Simulation summary

With HSE06 on r2SCAN geometries, we obtain for an O atom (of a hydroxyl; neighbours In at 2.17 Å (which has 6 O), In at 2.17 Å (6 O); H at 0.973 Å; 0.97 Å from the defect) at interstitial H (charge +1; as a hydroxyl; nearest metals In at 2.4 Å, In at 2.6 Å, Ga at 2.9 Å, Ga at 3.0 Å and Zn at 3.2 Å) in low-density a-InGaZnO$_{4}$ model with ρ = 5.24 g·cm⁻³ (remark: such values missed their lab check; a learned potential made the glass) a ¹⁷O quadrupolar coupling constant C_Q of -5.68 MHz and a η$_{Q}$ of 0.73.
Calculations on an O atom (bonded to 3 Ga; 3.23 Å from the defect) at an O vacancy holding one H (charge -1; as H on metal; the missing O was bonded to 1 In and 2 Ga; nearest metals Ga at 1.9 Å, Ga at 2.0 Å, In at 2.2 Å, In at 3.1 Å and Ga at 3.2 Å) in amorphous In-Ga-O with In:Ga = 1:1 with HSE06 on r2SCAN geometries (remark: such values missed their lab check; a learned potential made the glass; it may ionize in a larger cell; metals trap two of the electrons, and in HSE06 such forms are almost never as stable as charge +1) yield a ¹⁷O quadrupolar coupling constant C_Q of 5.67 MHz.
Calculations on an O atom (bonded to 3 In at 2.03 to 2.10 Å) in amorphous oxide with a metal composition of In:Ga:Zn = 3:1:1 (defect-free, quenched sample 2) with LAK on r2SCAN geometries (remark: such values missed their lab check; a learned potential made the glass) yield a ¹⁷O quadrupolar coupling constant C_Q of 4.56 MHz.
With LAK on r2SCAN geometries, we obtain for an O atom (bonded to 2 In, 1 Ga and 1 Zn; 3.52 Å from the defect) at an O vacancy holding one H (charge +1; as H on metal; the missing O was bonded to 2 In and 2 Zn; nearest metals In at 2.1 Å, In at 2.3 Å, Zn at 2.5 Å, Zn at 3.1 Å and In at 3.7 Å) in amorphous oxide with a metal composition of In:Ga:Zn = 2:1:2 (remark: such values missed their lab check; a learned potential made the glass) a ¹⁷O quadrupolar coupling constant C_Q of 0.79 MHz.
With HSE06 on r2SCAN geometries, we obtain for an O atom (bonded to 2 In and 1 Zn; 3.82 Å from the defect) at interstitial H (charge -1; as H on metal; nearest metals In at 1.9 Å, In at 1.9 Å, In at 2.9 Å, Zn at 3.3 Å and Ga at 3.4 Å) in amorphous oxide with a metal composition of In:Ga:Zn = 2:1:1 (remark: such values missed their lab check; a learned potential made the glass; usually not the lowest form at this charge; the sign means little, as η is near 1) a ¹⁷O quadrupolar coupling constant C_Q of -5.32 MHz.
With r2SCAN with semicore states, we obtain for an O atom (bonded to 3 In and 1 Zn at 2.06 to 2.20 Å) in amorphous oxide with a metal composition of In:Ga:Zn = 4:2:3 (defect-free, quenched sample 1) (remark: such values missed their lab check; a learned potential made the glass) a ¹⁷O quadrupolar coupling constant C_Q of 1.90 MHz.
With r²SCAN, we obtain for an O atom (bonded to 1 Ga and 2 Zn; 3.15 Å from the defect) at an O vacancy (charge 0; the missing O was bonded to 1 Ga and 2 Zn; nearest metals Zn at 1.4 Å, Ga at 1.5 Å, Zn at 2.2 Å, Ga at 3.2 Å and Ga at 3.5 Å) in amorphous Ga-Zn-O with Ga:Zn = 1:2 (remark: such values missed their lab check; a learned potential made the glass) a ¹⁷O quadrupolar coupling constant C_Q of 5.22 MHz and a η$_{Q}$ of 0.11.
Calculations on an O atom (bonded to 4 Zn; 3.76 Å from the defect) at an O vacancy holding one H (charge +1; as H on metal; the missing O was bonded to 1 In, 1 Ga and 2 Zn; nearest metals Zn at 1.9 Å, In at 2.0 Å, Ga at 2.9 Å, Zn at 3.5 Å and Zn at 3.6 Å) in amorphous In-Ga-Zn oxide (In:Ga:Zn = 5:1:6) with HSE06 on r2SCAN geometries (remark: such values missed their lab check; a learned potential made the glass; includes a lasting rearrangement of the glass) yield a ¹⁷O quadrupolar coupling constant C_Q of -1.99 MHz.
Calculations on an O atom (bonded to 2 Ga and 1 Zn; 3.77 Å from the defect) at interstitial H (charge -1; as H on metal; nearest metals Zn at 1.7 Å, Zn at 1.8 Å, Ga at 2.5 Å, Zn at 3.1 Å and Ga at 3.3 Å) in amorphous Ga-Zn-O with Ga:Zn = 1:1 with LAK on r2SCAN geometries (remark: such values missed their lab check; a learned potential made the glass; usually not the lowest form at this charge) yield a ¹⁷O quadrupolar coupling constant C_Q of 5.33 MHz.
With HSE06 on r2SCAN geometries, we obtain for an O atom (bonded to 3 In and 1 Zn; 3.43 Å from the defect) at interstitial H (charge +1; as a hydroxyl; nearest metals In at 2.5 Å, In at 2.6 Å, In at 2.8 Å, Ga at 3.1 Å and In at 3.1 Å) in amorphous oxide with a metal composition of In:Ga:Zn = 4:1:1 (remark: such values missed their lab check; a learned potential made the glass) a ¹⁷O quadrupolar coupling constant C_Q of -3.33 MHz.
Calculations on an O atom (bonded to 1 Ga and 3 Zn; 3.56 Å from the defect) at an O vacancy (charge +2; the missing O was bonded to 2 In and 2 Zn; nearest metals In at 2.0 Å, In at 2.2 Å, Zn at 2.7 Å, Zn at 3.2 Å and Zn at 3.7 Å) in amorphous oxide with a metal composition of In:Ga:Zn = 1:3:2 with LAK on r2SCAN geometries (remark: such values missed their lab check; a learned potential made the glass) yield a ¹⁷O quadrupolar coupling constant C_Q of 2.20 MHz.
Calculations on an O atom (bonded to 3 In and 1 Zn; 2.51 Å from the defect) at interstitial H (charge -1; as a hydroxyl; nearest metals In at 2.6 Å, In at 2.6 Å, Zn at 2.7 Å, In at 2.7 Å and In at 2.9 Å) in amorphous In-Zn-O with In:Zn = 1:1 with r²SCAN (remark: such values missed their lab check; a learned potential made the glass; it may ionize in a larger cell; metals trap two of the electrons, and in HSE06 such forms are almost never as stable as charge +1) yield a ¹⁷O quadrupolar coupling constant C_Q of 2.58 MHz and a η$_{Q}$ of 0.77.
Calculations on an O atom (bonded to 1 In and 2 Ga at 1.84 to 2.12 Å) (the higher in coupling of 2 such) in amorphous oxide with a metal composition of In:Ga:Zn = 2:2:1 (defect-free, quenched sample 4) with LAK on r2SCAN geometries (remark: such values missed their lab check; a learned potential made the glass) yield a ¹⁷O quadrupolar coupling constant C_Q of 5.69 MHz.
Calculations on an O atom (bonded to 1 In, 1 Ga and 2 Zn at 1.93 to 2.13 Å) in amorphous oxide with a metal composition of In:Ga:Zn = 1:3:6 (defect-free, quenched sample 3) with r²SCAN (remark: such values missed their lab check; a learned potential made the glass) yield a ¹⁷O quadrupolar coupling constant C_Q of 2.45 MHz and a η$_{Q}$ of 0.70.
With r2SCAN with semicore states, we obtain for an O atom (bonded to 3 In at 2.10 to 2.22 Å) in amorphous In-Ga-O with In:Ga = 3:1 (defect-free, quenched sample 2) (remark: such values missed their lab check; a learned potential made the glass) a ¹⁷O quadrupolar coupling constant C_Q of 4.57 MHz.
With r²SCAN, we obtain for an O atom (bonded to 2 Ga and 1 Zn at 1.83 to 2.24 Å) in amorphous oxide with a metal composition of In:Ga:Zn = 2:3:1 (defect-free, quenched sample 2) (remark: such values missed their lab check; a learned potential made the glass) a ¹⁷O quadrupolar coupling constant C_Q of 4.96 MHz and a η$_{Q}$ of 0.71.
With HSE06 on r2SCAN geometries, we obtain for an O atom (bonded to 1 In and 3 Zn; 3.89 Å from the defect) at an O vacancy holding one H (charge +1; as H on metal; the missing O was bonded to 1 In and 3 Zn; nearest metals Zn at 1.7 Å, In at 2.1 Å, Zn at 2.2 Å, Zn at 2.5 Å and Zn at 3.1 Å) in amorphous In-Zn oxide (In:Zn = 1:3) (remark: such values missed their lab check; a learned potential made the glass) a ¹⁷O quadrupolar coupling constant C_Q of 2.66 MHz.
Calculations on an O atom (bonded to 3 Ga at 1.86 to 1.92 Å) (the higher in coupling of 2 such) in Ga$_{2}$O$_{3}$ in the amorphous phase (defect-free, quenched sample 3) with r²SCAN (remark: such values missed their lab check; a learned potential made the glass) yield a ¹⁷O quadrupolar coupling constant C_Q of 5.21 MHz and a η$_{Q}$ of 0.38.
Calculations on an O atom (bonded to 4 In; 3.28 Å from the defect) at an O vacancy (charge +2; the missing O was bonded to 3 In and 1 Ga; nearest metals Ga at 2.1 Å, In at 2.4 Å, In at 2.6 Å, Ga at 3.2 Å and In at 3.3 Å) in amorphous In-Ga-O with In:Ga = 2:1 with HSE06 on r2SCAN geometries (remark: such values missed their lab check; a learned potential made the glass) yield a ¹⁷O quadrupolar coupling constant C_Q of 3.35 MHz.
Calculations on an O atom (bonded to 3 In; 2.90 Å from the defect) at interstitial H (charge -1; as H on metal; nearest metals In at 1.8 Å, In at 2.0 Å, In at 2.5 Å, In at 3.3 Å and In at 3.7 Å) in In$_{2}$O$_{3}$ in the amorphous phase with HSE06 on r2SCAN geometries (remark: such values missed their lab check; a learned potential made the glass; usually not the lowest form at this charge) yield a ¹⁷O quadrupolar coupling constant C_Q of 3.85 MHz.
With LAK on r2SCAN geometries, we obtain for an O atom (bonded to 2 In, 1 Ga and 1 Zn at 1.95 to 2.34 Å) in amorphous oxide with a metal composition of In:Ga:Zn = 5:1:3 (defect-free, quenched sample 4) (remark: such values missed their lab check; a learned potential made the glass) a ¹⁷O quadrupolar coupling constant C_Q of -1.93 MHz.